First-principles data

F (R-3m) was studied in PBEsol+D3, where its calculated minimum direct band gap equals 2.655 eV.

MgRuGe2O6 (C2/m) was studied in HSE06 (remark: doubtful), where its calculated minimum direct band gap equals 1.799 eV.

CsKPbF6 (P3m1) (-1% biaxial strain in the (0001) plane) was studied in DD-RSH-CAM, where its calculated minimum direct band gap equals 9.186 eV.

Within AM05, Ag2VPO6 (C2/m) (+2% biaxial strain in the (010) plane) is found to have a calculated minimum direct band gap of 1.960 eV.

LiCd2AlSe4 (I-4) was studied in HSE06, where its calculated minimum direct band gap equals 2.652 eV.

LaYO3 (P-6m2) was studied in PBE0, where its calculated minimum direct band gap equals 4.250 eV.

Within B1WC, Cs2KCo3Se6 (C2/m) (-1.2% biaxial strain in the (100) plane) is found to have a calculated minimum direct band gap of 1.744 eV.

AgCd2GaTe4 (I-42m) was studied in evGW0@PBEsol, where its calculated minimum direct band gap equals 1.188 eV.